DFT results

We ran r²SCAN with half a core hole on an O atom (neighbours Zn at 1.97 Å (which has 4 O), Zn at 2.03 Å (4 O), In at 2.11 Å (5 O), In at 2.31 Å (6 O); 2.23 Å from the defect) at an O vacancy (charge +2; the missing O was bonded to 2 In and 2 Zn; nearest metals Zn at 1.7 Å, In at 2.2 Å, In at 2.3 Å, Zn at 2.9 Å and Zn at 3.2 Å) in a-InZnO (In:Zn = 1:2) (smeared by 1 eV, energy axis anchored to the peak position measured for ZnO) (remark: not checked against measurements; a learned potential made the glass) and found that its σ$_{peak}$ (O K-edge absorption, 1st of 2 peaks) is 1.33 Mb and its maximum cross-section σ$_{max}$ of O K-edge absorption peak 2 of 2 is 0.84 Mb.